HISS run on HfZrO4 (Pc), S on O's site, on the O site with 2 Hf + 1 Zr neighbours at a mean 2.11 Å, net spin 0 μB at charge +2 and 1 μB at charge +1, in a metastable form at charge +1 (remark: a lower electronic state was found; one charge is never the lowest (negative U); the carrier changes its orbital on the way; one vibration describes it poorly; the host also self-traps holes; such barriers missed their lab check, and real ones can be far lower) finished: classical hole capture barrier at charge +1 from the configuration coordinate diagram = 0.00 eV, Marcus barrier for hole capture in charge state +1 = 0.00 eV
DD-r2SCAN run on monoclinic HfO2 (P2_1/c), Si incorporated on the Hf sublattice neighboring W incorporated on the Hf sublattice (Si_{Hf}–W_{Hf}), net spin 1 μB at charge +3 and 0 μB at charge +2 (remark: the same atoms are lower as another defect; the host also self-traps holes; from an extrapolated curve; such barriers missed their lab check, and real ones can be far lower) finished: classical hole capture barrier at charge +2 from the configuration coordinate diagram = 0.07 eV, Marcus barrier for hole capture in charge state +2 = 0.08 eV